{"compound": "clean W(110) surface", "system": "Nb atom (in Cl2Nb; bonded to 2 Cl, and to 4 W of the surface) of reacted NbCl5 (split into Cl2Nb (on W) and 3 × Cl (on W)), coverage 0.88 per nm²", "method": "r2SCAN ΔSCF on r2SCAN+rVV10 geometries", "remark": "its lab check passed, but had no case like this; its calibration, in a metal, may not carry over; other products may be lower; less sure for a transition metal in a compound", "Nb 3d5/2 BE (vs. E_F, one-point calibration to experiment) [eV]": 203.36}